| compound | system | functional | remark | result |
|---|---|---|---|---|
| β-Si3N4(0001) surface bearing 6.0 NH2 and 6.0 NH per nm², with adsorbed AlCl3 | molecular adsorbate, areal density 0.67 nm⁻² | RPA@PBEsol//r2SCAN+rVV10 | not checked against measurements; counts from the monomer, though the vapour can be largely dimers | adsorption energy, negative when adsorption is favourable -2.17 eV |
| SiH2I2 on Si(100)-(2×1) bearing an OH–H pair on every dimer in the same-side (non-alternating) arrangement along the row | molecular adsorbate, areal density 0.85 nm⁻² | RPBE-D3//r2SCAN+rVV10 | not checked against measurements | adsorption energy, negative when adsorption is favourable -0.48 eV |
| Ru(CH2CHCHCH2)(PhEt) adsorbed on Ru(0001) precovered with 7.5 NH per nm² | 1.59 nm² cell, PhEt: ethylbenzene | RPBE//rev-vdW-DF2 | the same calculation in rev-vdW-DF2 missed its lab check on clean surfaces | surface binding energy of the adsorbate, Eb (negative if bound) 2.44 eV; adsorption energy difference from the bare surface (positive if weaker) 2.85 eV |
| NH/α-cristobalite SiO2(101), single-silanol density 4.9 nm⁻² | molecular adsorbate, areal density 0.61 nm⁻² | RPBE-D3//r2SCAN+rVV10 | the same calculation in r2SCAN+rVV10 missed its lab check; at best metastable, as a reacted form is lower in r2SCAN+rVV10 | adsorption energy, negative when adsorption is favourable -0.27 eV |
| bare m-HfO2(-111) with adsorbed MoF6 | molecular adsorbate, areal density 0.76 nm⁻² | RPA@PBEsol//r2SCAN+rVV10 | not checked against measurements; at best metastable, as a reacted form is lower in r2SCAN+rVV10 | adsorption energy, negative when adsorption is favourable -2.50 eV |
| EtNH2 adsorbed on hydroxylated α-Al2O3(0001), with 15.3 bridging OH per nm² | molecular adsorbate, areal density 0.73 nm⁻² | r2SCAN+rVV10 | not checked against measurements | adsorption energy, negative when adsorption is favourable -0.63 eV |
| benzene adsorbed on hydroxylated anatase TiO2(001), with 4.7 terminal OH per nm² | molecular adsorbate, areal density 0.78 nm⁻² | r2SCAN+rVV10 | not checked against measurements; the real surface's reconstruction is left out | adsorption energy, negative when adsorption is favourable -0.56 eV |
| N2 adsorbed on Ir(111) precovered with 3.9 NH per nm² | 1.03 nm² cell | rev-vdW-DF2 | this method missed its lab check on clean surfaces; the layer rearranges into a lower form than its reference; the search may have missed a lower arrangement of the layer | surface binding energy of the adsorbate, Eb (negative if bound) -0.58 eV; adsorption energy difference from the bare surface (positive if weaker) 0.04 eV |
| GaEt3 adsorbed on bare Rh(111) | molecular adsorbate, areal density 1.01 nm⁻² | vdW-DF2 | the same calculation in r2SCAN+rVV10 missed its lab check; at best metastable, as a reacted form is lower in r2SCAN+rVV10 | adsorption energy, negative when adsorption is favourable -0.56 eV |
| adsorbed NHNH on Mo(110) | - | optB88-vdW//rev-vdW-DF2 | the same calculation in rev-vdW-DF2 missed its lab check | surface binding energy of the adsorbate, Eb (negative if bound) -3.67 eV; formation energy with NH3(g) and H2(g) as reference states -0.49 eV |